Calculated properties

tetragonal MnCaAsH (P4/nmm, no. 129); PBEsol+DMFT; max. long-lived d moment (PM state): 2.212 μ_B; instantaneous d-shell moment (maximum over sites): 2.796 μ_B
CaRh2Si2 (I4/mmm); PBEsol+DMFT; max. long-lived d moment (PM state): 0.033 μ_B; instantaneous d-shell moment (maximum over sites): 1.140 μ_B
tetragonal Ni₄PdPtFe₆ (P4mm, no. 99), Ag atom occupying a Ni lattice site (site 1 of 4), Ag doping level: 25%; PBEsol+DMFT; max. long-lived d moment (PM state): 2.592 μ_B; instantaneous d-shell moment (maximum over sites): 2.783 μ_B
tetragonal GaCo₂Y₂ (P4/mbm, no. 127), neutral Co vacancy, supercell of 30 atoms; PBEsol+DMFT; max. long-lived d moment (PM state): 0.386 μ_B; instantaneous d-shell moment (maximum over sites): 1.474 μ_B
rhombohedral Al₃CuCo₃ (R3m, no. 160); PBEsol+DMFT; max. long-lived d moment (PM state): 1.050 μ_B; instantaneous d-shell moment (maximum over sites): 1.679 μ_B
ZrTi3Cu2Au6 (I4mm); PBEsol+DMFT; max. long-lived d moment (PM state): 0.617 μ_B; instantaneous d-shell moment (maximum over sites): 1.720 μ_B; quasiparticle mass enhancement factor m*/mb: 1.538
rhombohedral AlFeRuMn (R3m, no. 160); PBEsol+DMFT; max. long-lived d moment (PM state): 2.574 μ_B; instantaneous d-shell moment (maximum over sites): 2.968 μ_B
NbCo4Al (F-43m), Ta substituting for Nb, 1 in 4; PBEsol+DMFT; max. long-lived d moment (PM state): 0.238 μ_B; instantaneous d-shell moment (maximum over sites): 1.742 μ_B
Co3NiO8 (R-3m), sheet, 2 layers; PBEsol+DMFT; max. long-lived d moment (PM state): 0.706 μ_B; instantaneous d-shell moment (maximum over sites): 1.561 μ_B; quasiparticle mass enhancement factor m*/mb: 1.911
TiAl3 (Fmmm); PBEsol+DMFT; max. long-lived d moment (PM state): 0.147 μ_B; instantaneous d-shell moment (maximum over sites): 1.668 μ_B; quasiparticle mass enhancement factor m*/mb: 1.133
(110)-oriented tetragonal PdCo₂Sc₃ surface (P4/mmm, no. 123), thickness t = 6.7 Å; PBEsol+DMFT; max. long-lived d moment (PM state): 0.358 μ_B; instantaneous d-shell moment (maximum over sites): 1.448 μ_B; quasiparticle mass enhancement factor m*/mb: 1.348
rhombohedral TiCl₂ (R3m, no. 160); PBEsol+DMFT; max. long-lived d moment (PM state): 0.021 μ_B; instantaneous d-shell moment (maximum over sites): 1.554 μ_B
tetragonal GaMnGe (P4/nmm, no. 129); PBEsol+DMFT; max. long-lived d moment (PM state): 1.825 μ_B; instantaneous d-shell moment (maximum over sites): 2.521 μ_B
rhombohedral Al₄Rh₃ (R-3m, no. 166), neutral Rh vacancy (11-fold site), supercell of 28 atoms; PBEsol+DMFT; max. long-lived d moment (PM state): 0.047 μ_B; instantaneous d-shell moment (maximum over sites): 1.118 μ_B
monoclinic AlAg₂Mn₂S₆ (C2/m, no. 12); PBEsol+DMFT; max. long-lived d moment (PM state): 2.629 μ_B; instantaneous d-shell moment (maximum over sites): 2.936 μ_B
D019 GaMn₃; PBEsol+DMFT (remark: not the ground state); max. long-lived d moment (PM state): 3.274 μ_B; instantaneous d-shell moment (maximum over sites): 3.500 μ_B